First-principles data

Bi4As2Se3 in P-3m1, No. 164
functional: vdW-DF3-opt2
computed isolated monolayer bandgap: 0.44 eV

WNb3Ta4 in P4/mmm, No. 123
functional: DFT-r2SCAN
E_f: -0.02 eV per atom